According to HSE06 on r2SCAN geometries, an In atom (bonded to 6 O at 2.06 to 2.33 Å) in a-InGaZnO4 (cooling rate 3 K/ps) (pristine structure from quench run 4) (remark: such values missed their lab check, which had only other elements; a learned potential made the glass; the sign means little, as η is near 1) has a nuclear quadrupole interaction constant C_Q(¹¹⁵In) of -238 MHz. According to RPBE//rev-vdW-DF2, the reaction Mo(CH3C(CH2)(CH3)N)((CH3)3CN)(N(CH3)2)2* → Mo((CH3)3CN)(N(CH3)2)2* + CH3C(CH2)(CH3)N* on Si-terminated hexagonal MoSi2(10-11) (remark: the saddle has no imaginary mode on a rigid slab; the barrier may be too low, as DFT didn't follow the whole path) has an activation energy (Ea) relative to the adsorbed reactant state of 0.14 eV.